CO2 adsorbed on the mixed aluminum/nickel-terminated (110) face of NiAl already covered with 4.3 CO species per square nanometer (cell cross-section 0.94 nm^2) was studied in rev-vdW-DF2 (remark: this method missed its lab check on clean surfaces), where its ΔE_ads (negative for stable adsorption) equals -0.74 eV and its ΔΔE_ads vs. clean surface (positive = weaker binding) equals -0.04 eV.
AlH(CH3)Cl* dissociation into AlHCl* and CH3* on the Al/Sc-terminated Al3Sc(111) surface was studied in RPBE//rev-vdW-DF2, where its activation energy from the adsorbed reactant equals 0.75 eV and its transition-state energy relative to the gas-phase reactant equals -0.27 eV.
Within B2GP-PLYP-D3(BJ)//ωB97X-D3(BJ), the gas-phase dissociative ionization e⁻ + TiCl(NH2)2 → TiCl(NH2) + NH2⁺ + 2 e⁻ (remark: not checked against measurements) is found to have a minimum energy thermochemically required for the reaction at 0 K of 15.11 eV.
interstitial O2 in a-In2O3 (at a site next to a void, relaxing in charge state 0 to triplet O2 with one O–In bond of 2.50 Å and the other O not bonded to any metal, Fermi level at the CBM, relative to O2 gas) was studied in HISS (remark: a learned potential made the glass; not checked against measurements, and a related check on crystals missed; without dispersion; one site in one model), where its defect formation energy, q = 0 equals 0.90 eV and its defect formation energy, q = -1 equals -0.56 eV.
The initial uptake of bis(cyclopentadienyl)cobalt after the inhibitor (dimethylamino)trimethylsilane (100 Pa; a full layer wherever it stays) on bare Co(0001) as against amorphous SiO2 with 4.1 × 10¹⁴ OH/cm² (P_prec = 10 Pa) was studied in transition-state theory on r²SCAN+rVV10 (no better than guessing on published processes) (remark: this method missed its lab check on sticking probabilities; first steps on ideal surfaces, not a film's selectivity; one patch of a glass that a learned potential made; the slab has a lower form; this approach missed its lab check on selectivity; uptake on Co(0001) may be too high; uptake on SiO2 is rough), where its lg of the substrate-to-substrate uptake rate ratio, Co(0001) divided by SiO2, T = 150 °C equals 29.3 and its lg of the substrate-to-substrate uptake rate ratio, Co(0001) divided by SiO2, T = 250 °C equals 23.7.
An O atom (bonded to 2 In, 1 Ga and 1 Zn at 1.88 to 2.39 Å) in a-In–Ga–Zn–O with cation ratio In:Ga:Zn = 3:1:2 (defect-free, melt-quenched sample 5) was studied in r²SCAN with semicore states (remark: such values missed their lab check; a learned potential made the glass), where its ¹⁷O quadrupole coupling C_Q (eQV_zz/h) equals 3.68 MHz.
the gas-phase dissociation GeH2(py)⁺ → GeH(py)⁺ + H (py: pyridine) was studied in ωB97M-V//ωB97X-D3(BJ) (remark: not checked against measurements), where its dissociation energy D_0 equals 1.87 eV.
H_O in a-InZnO (In:Zn = 5:1) (site-averaged) was studied in HISS (remark: a learned potential made the glass; not checked against measurements; leaves out levels buried in the valence band, so may be too shallow; some of its traps are shallow in r2SCAN, and may ionise in a larger cell), where its E_KS − E_CBM for the filled defect level, q = -1 equals -0.99 eV.
C on Si's site next to a vacancy of N in β-Si3N4 (P63/m) (charge -2, spin 1/2, on the N site with 3 Si at a mean 1.74 Å, about C1 symmetry, nucleus: Si with 4 N at 1.73 to 1.76 Å, 2.9 Å from the atom with the most spin) was studied in DFT-HSE06, where its N↑ − N↓ in the atom's Voronoi cell equals 0.016 electrons, its atomic s spin population ρ_s (PAW sphere) equals 0.002 electrons, its spin-up minus spin-down p occupation in the atom's PAW sphere equals 0.005 electrons and its d-projected spin magnetization within the atom's PAW sphere equals 0.003 electrons.
interfacial Si in the Ir(111)/SiO2(0001) coincidence interface (crystalline SiO2, α-quartz structure, O-terminated) (substituting for Ir 0.2 Å from the interface plane, towards the SiO2, one solute atom per 0.83 nm², matched at 13:4 surface cells, rotated by 13.9°, SiO2 strained by -0.4% and -0.4%) was studied in DFT-r2SCAN (remark: not checked against measurements; an idealized interface, with no sites tried inside the SiO2; the partner has distorted; a lower, rearranged form isn't counted), where its energy change on moving the solute from a substitutional site in bulk Ir to the segregation site equals -2.17 eV.
A Ga atom (bonded to 3 C, and to O of the surface) of intact adsorbed GaEt3 on Ir(111)-(2×2)-O (θ = 1/4, fcc sites) (θ = 0.98 nm⁻²) was studied in PBEsol ΔSCF on r²SCAN+rVV10 geometries (remark: not checked against measurements; at best metastable, as a reacted form is lower), where its core-level Ga 2p3/2 binding-energy shift (relative to Ga bonded to 3 C in gaseous GaEt3, after adding the adsorbate-free surface's work function) equals -1.45 eV.
Within DFT-HSE06, the complex formed by a Cl-on-C substitution and a C vacancy in 4H-CSi (P6_3mc) (4H polytype, charge +2, spin 1/2, on the quasi-cubic site of C and the quasi-cubic site of C, about C1 symmetry, nucleus: C with 4 Si at 1.87 to 1.89 Å, 1.87 Å from the atom with the most spin, mean of 2 alike) is found to have an isotropic HFCC for ¹³C of 27.1 MHz, a ¹³C anisotropic hyperfine parameter b (A∥ = a + 2b) of 5.18 MHz, a N↑ − N↓ in the atom's Voronoi cell of 0.054 electrons, an atomic s spin population ρ_s (PAW sphere) of 0.004 electrons and a spin-up minus spin-down p occupation in the atom's PAW sphere of 0.026 electrons.
Within r²SCAN-D4//ωB97X-D3(BJ), the dipolar dissociation (DD) channel e⁻ + Te(OH)2 → [OH]⁻ + [Te(OH)]⁺ + e⁻ (gas phase) (remark: not checked against measurements) is found to have a minimum energy thermochemically required for the reaction at 0 K of 9.70 eV.
Within LAK on r²SCAN geometries, an In atom (with a share of the trapped electrons; neighbours O at 2.13, 2.15 and 2.25 Å; nearest metal Zn at 2.82 Å; 5.15 Å from the defect) at an O vacancy holding one H (charge -1; as H on metal; the missing O was bonded to 2 In and 1 Zn; nearest metals In at 1.9 Å, Zn at 2.1 Å, In at 2.2 Å, In at 3.2 Å and Zn at 3.6 Å) in amorphous In-Zn oxide (In:Zn = 1:1) (remark: such values missed their lab check, which had only other elements; a learned potential made the glass; the structure isn't a minimum in HSE06; it may ionize in a larger cell; metals trap two of the electrons, and in HSE06 such forms are almost never as stable as charge +1) is found to have a ¹¹⁵In quadrupolar coupling constant C_Q of 344 MHz and a quadrupolar asymmetry of 0.88.
the elementary step CH3C(CH2)CH2* → TMM* + H* on Ru(0001) (TMM = trimethylenemethane) (tmm: trimethylenemethane) was studied in harmonic transition-state theory on optB88-vdW//rev-vdW-DF2 (remark: the same calculation in rev-vdW-DF2 missed its lab check on barriers), where its log₁₀ of the forward rate constant k_f (s⁻¹) at 200 °C equals 10.5, its log₁₀ of the forward rate constant k_f (s⁻¹) at 300 °C equals 11.0, its log₁₀ of the forward rate constant k_f (s⁻¹) at 400 °C equals 11.3 and its log₁₀(k_−1/s⁻¹), reverse step, per site with θ = 1 for each reacting adsorbate, T = 300 °C equals 6.2.
Within HSE06 on r²SCAN geometries, an O atom (bonded to 3 In; to 3 In and 1 Zn without the defect; 3.04 Å from the defect) at interstitial H (charge -1; as a hydroxyl; nearest metals In at 2.6 Å, In at 2.6 Å, In at 3.2 Å, Ga at 3.3 Å and Zn at 3.7 Å) in a-In–Ga–Zn–O with cation ratio In:Ga:Zn = 3:1:1 (remark: such values missed their lab check; a learned potential made the glass; metals trap two of the electrons, and in HSE06 such forms are almost never as stable as charge +1) is found to have a ¹⁷O quadrupole coupling C_Q (eQV_zz/h) of 4.77 MHz.
Within scalar-relativistic r²SCAN, a free pair of neutral calcium and lanthanum atoms (spin-polarized (unrestricted), lowest state found) is found to have a total spin squared ⟨S²⟩ at an interatomic distance of 0.6 Å of 3.76, a total spin squared ⟨S²⟩ at an interatomic distance of 0.7 Å of 0.75, a total spin squared ⟨S²⟩ at an interatomic distance of 0.8 Å of 0.75, a total spin squared ⟨S²⟩ at an interatomic distance of 0.9 Å of 0.76, a total spin squared ⟨S²⟩ at an interatomic distance of 1 Å of 3.76 and a total spin squared ⟨S²⟩ at an interatomic distance of 1.1 Å of 3.77.
An O atom (bonded to 3 Ga; 3.25 Å from the defect) at an O vacancy (charge 0; the missing O was bonded to 1 In and 2 Ga; nearest metals Ga at 1.6 Å, Ga at 1.7 Å, In at 2.2 Å, In at 3.3 Å and Ga at 3.5 Å) in amorphous indium gallium oxide with an atomic In:Ga ratio of 1:2 was studied in HSE06 on r²SCAN geometries (remark: such values missed their lab check; a learned potential made the glass), where its ¹⁷O quadrupole coupling C_Q (eQV_zz/h) equals 6.50 MHz.
Within rev-vdW-DF2//r²SCAN+rVV10, the reaction O-H* + Hf(NMe2)4 → O-Hf(NMe2)3* + HNMe2 (Hf(NMe2)4 = tetrakis(dimethylamido)hafnium) at a full inhibitor layer of methoxytrimethylsilane (bound by SiMe3(OMe) + H* → SiC3H9* + CH4O; 2.5 per nm²), less one molecule per cell, on amorphous HfO2 with 6.7 OH per 100 Å² of surface (simulation cell cross-section 1.19 nm²) (remark: not checked against measurements; from a constrained structure, not a true saddle; one patch of a glass that a learned potential made) is found to have an energy of the transition state with respect to the separated reactants of -0.61 eV and a change in transition-state energy due to the inhibitor (inhibited − uninhibited, most favorable site on each) of 1.05 eV.
Within RPBE//rev-vdW-DF2, breakdown of SiH2N(CH3)2 already adsorbed on molybdenum (321) into N(CH3)2* and SiH2* (remark: not checked against measurements) is found to have an energy change of the surface reaction, each species adsorbed on its own of -0.88 eV.
An O atom (neighbours Ga at 1.91 Å (which has 5 O), Zn at 2.01 Å (4 O), In at 2.17 Å (5 O), In at 2.21 Å (5 O); 2.6 Å from the defect) at an O vacancy (charge +2; the missing O was bonded to 2 In, 1 Ga and 1 Zn; nearest metals In at 2.3 Å, Zn at 2.4 Å, In at 2.5 Å, Ga at 2.8 Å and Zn at 3.3 Å) in glassy InGaZnO4 (spectral broadening 1 eV, measured ZnO peak used as the energy calibration standard) was studied in r²SCAN with a full core hole (remark: not checked against measurements; a learned potential made the glass), where its O K-edge XANES peak height (absolute cross section, peak 1 of 2) equals 1.34 Mb and its σ_peak (O K-edge, 2nd of 2 peaks) equals 0.76 Mb.
Within HISS, an O vacancy near the interface of SiO2 deposited on the polar faces of GaN (4.8 Å deep in a-SiO2 on N-face GaN (000-1), interface 2, 2 Si neighbours) (remark: one site in one model; shallow levels aren't counted; a nearby site is lower; a lower state of another sort isn't counted) is found to have a stable charge state q at E_F = E_V (GaN) of 2 e and a stable charge state at the CBM of GaN of 0.00 e.
Randomly placed O atoms on C sites in WC (P-6m2) (11.8 per 100 lattice sites, or 24% of the C sites) was studied in DFT-PBEsol, where its smallest nearest-neighbour separation between oxygen atoms equals 2.59 Å, its minimum O–C nearest-neighbor distance equals 2.58 Å, its minimum O–W nearest-neighbor distance equals 1.97 Å, its smallest nearest-neighbour separation between carbon atoms equals 2.80 Å, its minimum C–W nearest-neighbor distance equals 2.08 Å and its smallest nearest-neighbour separation between tungsten atoms equals 2.55 Å.
The band of the S-H stretch of SH bonded to Ge (4 modes per cell) on Ge(100)-(2×1), with one SH and one H on each dimer, and every SH on the same side of the row (1.3 nm² cell) was studied in r²SCAN+rVV10, where its harmonic wave number of the lowest-energy mode in the band equals 2572 cm-1 and its max. harmonic freq. in the band equals 2647 cm-1.